Si(110), with one H on each top Si atom, etch step (*Si)(*SiH)SiI2 + HI(g) → (*Si)SiI3 + *SiH2 (HI breaking the Si-Si chain bond; once the site has reacted with 1 HI), 1.25 nm² cell; rev-vdW-DF2//r2SCAN+rVV10 (remark: not checked against measurements); E_ads = E(surface + reactant) − E(surface) − E(reactant): -0.29 eV
amorphous 1:3:6 indium-gallium-zinc oxide, O atom (bonded to 1 In, 1 Ga and 1 Zn; 2.70 Å from the defect) at interstitial H (charge -1; as H on metal; nearest metals Zn at 1.7 Å, Ga at 1.9 Å, Ga at 2.8 Å, In at 2.8 Å and Zn at 2.9 Å); HSE06 on r2SCAN geometries (remark: such values missed their lab check; a learned potential made the glass; usually not the lowest form at this charge); ¹⁷O quadrupole coupling C_Q (eQV_zz/h): 3.81 MHz
CO2 on CO-precovered Rh(211) (9.4 CO/nm²), surface cell area 1.07 nm²; rev-vdW-DF2; net adsorbate charge (Bader partitioning of the electron density): 0.00 e; ΔΦ_ads: -0.03 eV; highest harmonic wavenumber of the adsorbate: 2344 cm⁻¹
the reaction SiCl2CH3* → CH3* + SiCl2* on Sc/Si-terminated ScSi(010) (axes c < a < b); optB88-vdW//rev-vdW-DF2 (remark: not checked against measurements); reaction energy E_rxn, non-interacting separate adsorbates: 0.16 eV
gaseous Rh(OH)2F4; ωB97X-D3(BJ); magnitude of the dipole moment: 1.73 D
O vacancy near the interface of Hf0.5Zr0.5O2/SiO2 on the Si(001) substrate, 0.1 Å into the amorphous SiO2 from interface 2, the first interface of SiO2 with Hf0.5Zr0.5O2; r2SCAN meta-GGA (remark: one site in one model; the same calculation in HSE06 missed its lab check); thermodynamic transition level ε(+2/+1) relative to the Si valence band maximum: 0.67 eV; thermodynamic transition level ε(+1/0) relative to the Si valence band maximum: 0.74 eV
gas-phase dissociative electron attachment e⁻ + Hf(CF3)(NMe2)3 → Hf(NMe2)3 + CF3⁻; PBE0-D3(BJ)//ωB97X-D3(BJ) (remark: not checked against measurements); thermochemical threshold E_th(0 K): 2.07 eV
ZB AlN containing 8.33% calcium and 8.33% tin (cation basis), 0 GPa, Al40Ca4Sn4N48 quasirandom supercell, single configuration; DFT-LDA (remark: not checked against measurements); a-axis lattice constant: 4.452 Å
amorphous In-Ga-Zn oxide (In:Ga:Zn = 1:4:1), O atom (neighbours Ga at 1.82 Å (which has 4 O), Ga at 1.90 Å (5 O), Ga at 1.96 Å (5 O); 2.24 Å from the defect) at an O vacancy holding one H (charge +1; as H on metal; the missing O was bonded to 1 In and 3 Ga; nearest metals Ga at 1.9 Å, Ga at 2.1 Å, Ga at 2.5 Å, In at 2.5 Å and Ga at 3.2 Å); r2SCAN meta-GGA (remark: such values missed their lab check; a learned potential made the glass); ¹⁷O quadrupole coupling C_Q (eQV_zz/h): 4.64 MHz; EFG asymmetry parameter η: 0.51
gaseous Pt(OH)(acac)⁻, doublet, anion of: (acetylacetonato)(hydroxo)platinum; ωB97X-D3(BJ); zero-point energy correction: 3.398 eV
aqueous cleavage of the Si-O bond of Si(OH)F2-OH by HO2⁻ (keeping its O-O bond), extra explicit waters: 3, etchant: 1 M, mechanism: associative; LC-ωPBE-D3(BJ)/SMD//B3LYP-D4 (remark: this method missed its lab check); G(reactant complex) − G(separated reactants) at 25 °C: -32.1 kJ mol⁻¹; G_rel of the 1st TS (forming Si–O bond, 25 °C, zero at separated reactants): 13.4 kJ mol⁻¹; Gibbs free energy change for forming the intermediate adduct from the separated reactants at 25 °C: -34.4 kJ mol⁻¹; G_rel of transition state 2 (H transfer and Si–O bond rupture, 25 °C, zero at the isolated reactants): 42.5 kJ mol⁻¹; product-complex free energy at 25 °C, referenced to the free reactants: -5.8 kJ mol⁻¹
Cl-covered α-cristobalite SiO2(101) (Cl coverage = 4.9 nm⁻²), C atom (in CH3; bonded to 3 H, and to Si of the surface) of reacted AlMe2Cl (split into CH3AlCl2 (with Cl from the slab, on Cl) and CH3 (on Si)), adsorption density 0.61 nm⁻²; HSE06 ΔSCF on r2SCAN+rVV10 geometries (remark: its lab check passed, but had no case like this; other products may be lower); C 1s BE (vs. E_vac of the adsorbate-free surface, one-point calibration to experiment): 289.73 eV
gas-phase dissociation PdCl2(cod) → PdCl(cod) + Cl, cod: 1,5-cyclooctadiene; PBE0-D3(BJ)//ωB97X-D3(BJ) (remark: not checked against measurements); bond strength (BDE, 0 K): 2.92 eV
RuAl(110) (clean surface), N atom (in C11H22HfN3; bonded to 2 C and Hf, and to Ru of the surface) of reacted HfCp(NMe2)3 (split into C11H22HfN3 (on Al and Ru) and H (on Ru)), adsorption density 1.00 nm⁻²; r2SCAN ΔSCF on r2SCAN+rVV10 geometries (remark: not checked against measurements; other products may be lower); core-level N 1s binding-energy shift (relative to N bonded to 2 C and Hf in gaseous HfCp(NMe2)3, a mean over 3 such atoms, after adding the adsorbate-free surface's work function): 0.10 eV; initial-state part of the N 1s shift (relative to N bonded to 2 C and Hf in gaseous HfCp(NMe2)3, a mean over 3 such atoms, after adding the adsorbate-free surface's work function): 2.21 eV; final-state (screening) part of the N 1s shift (relative to N bonded to 2 C and Hf in gaseous HfCp(NMe2)3, a mean over 3 such atoms, after adding the adsorbate-free surface's work function): -2.11 eV
a-GaZnO (Ga:Zn = 1:5), Zn atom (bonded to 4 O; 3.40 Å from the defect) at interstitial H (charge -1; as H on metal; nearest metals Zn at 1.7 Å, Ga at 1.8 Å, Zn at 2.2 Å, Zn at 3.0 Å and Zn at 3.1 Å); r2SCAN meta-GGA (remark: not checked against measurements; a learned potential made the glass; usually not the lowest form at this charge; without the cell's charged background, about 0.2 eV higher per unit of positive charge; with the core hole its sign may differ); ΔE_B(Zn 1s, initial state) with respect to the pristine-film Zn average: -0.05 eV; initial-state zinc 1s core-electron binding energy minus that of the same atom without the defect: -0.08 eV
Ir-site Bi in amorphous Ir45Ta55, mean across local environments, one per site; PBEsol on r2SCAN geometries (remark: not checked against measurements; a learned potential made the glass; only 2 sites gave a value); E_sub (vs. bulk Bi and bulk Ir): 2.83 eV
SnS-structured SnS in the monolayer limit, at +4% strain along the zigzag axis with the other axis held, in a form that is relaxed from a start with the two planes slid opposite ways, and the metals close together between the chalcogens, on the polar form's lattice; DFT (PBEsol) (remark: not checked against measurements; the polar form is unstable); E − E_polar: 456.60 meV per 4-atom cell
gas-phase oxidative addition of CH3OH to Mo(C6H6)(CO)2 to form MoH(C6H6)(CH3O)(CO)2; ωB97X-D3(BJ) (remark: the path may end in a higher isomer of the product); change in entropy from reactants to products at 298 K and 1 bar: -168.0 J/(mol K); ZPE contribution to the enthalpy of reaction: -3.7 kJ mol⁻¹
HfS2 in #164, 1T polytype, uniaxial tension along [2-1-10], all other stress components relaxed; r2SCAN+rVV10 (remark: on a k-mesh that may miss the band edges; past the first instability in r2SCAN+rVV10); calculated energy gap E_g at tensile strain ε = 15%: 0.99 eV; calculated energy gap E_g at tensile strain ε = 17.5%: 0.83 eV; calculated energy gap E_g at tensile strain ε = 20%: 0.65 eV; calculated energy gap E_g at tensile strain ε = 22.5%: 0.46 eV; calculated energy gap E_g at tensile strain ε = 23.8%: 0.33 eV; calculated energy gap E_g at tensile strain ε = 25%: 0.19 eV
HfO2 + 6.25 at.% Si + 6.25 at.% Ti (cation basis), orthorhombic Pbca, antipolar, 0 GPa, Hf28Si2Ti2O64 quasirandom supercell, single configuration; DFT-LDA (remark: not checked against measurements); min(a_pc, b_pc, c_pc): 4.906 Å; intermediate pseudocubic lattice parameter: 4.985 Å; pseudocubic long-axis length: 5.126 Å
single Nb atom adsorbed at the B step edge (triangular microfacet) of Pt(111); r2SCAN+rVV10 (remark: the adatom is metastable, as it's lower once it enters or rearranges the surface; the slab's magnetism may be an artefact); adsorption energy difference between the foot of the step and the terrace (step minus terrace, negative if the step is favored): -1.242 eV
Hf(NH3)F4(ads) → Hf(NH2)F4(ads) + H(ads) on HfN(100) with mixed Hf/N termination; r2SCAN+rVV10//rev-vdW-DF2 (remark: this method puts whole depositions too far uphill); reaction energy E_rxn, non-interacting separate adsorbates: -1.72 eV
BN in #216, magnesium at the boron position paired with silicon at the boron position (Mg(B)–Si(B)), charge +1, spin 1/2, about Cs symmetry, nucleus: B with 4 N at 1.55 to 1.57 Å, 2.7 Å from the atom with the most spin; HSE06 hybrid DFT (remark: in a test radical the isotropic part was over 25% off the all-electron value); isotropic hyperfine parameter a for ¹¹B: -4.33 MHz; ¹¹B anisotropic hyperfine constant b (A∥ = a + 2b): 0.67 MHz
hydroxylated anatase TiO2(001) (4.7 terminal OH nm⁻²), reaction O-H* + O-Ti(OEt)3* → (O)2Ti(OEt)2* + EtOH (later ligand exchange; following O-H* + Ti(OEt)4 → O-Ti(OEt)3* + EtOH; the grafted Ti is bonded to one O and one OH of the surface), 1.28 nm² surface cell; r2SCAN+rVV10 (remark: this method missed its lab check on barriers; a higher saddle may lie on the way; a lower path may exist); activation barrier: 0.86 eV; reverse activation energy from the adsorbed products: 0.44 eV; overall energy barrier including desorption (largest rise from any state to a later one): 1.09 eV